DFT results

When (Zn, Ti)-codoped w-GaN with Zn on 16.7% and Ti on 16.7% of cation sites (stress-free, single Ga32Zn8Ti8N48 special quasirandom structure, lowest-barrier path found without constraints for polarization reversal in 48 formula units) is calculated with LDA (remark: not checked against measurements), the polarization switching barrier is 104.4 meV per formula unit.

We ran scalar-relativistic Hartree-Fock on a pair of neutral Zn and Ta atoms in vacuum (lowest electronic state found, head-on collision, vs. center-of-mass energy) (remark: not checked against measurements; lacks spin-orbit coupling, which matters here) and found that its distance of closest approach r_0 at E = 1 eV is 2.290 Å, its distance of closest approach r_0 at E = 3 eV is 2.025 Å, its distance of closest approach r_0 at E = 10 eV is 1.701 Å, its distance of closest approach r_0 at E = 30 eV is 1.394 Å and its distance of closest approach r_0 at E = 100 eV is 1.103 Å.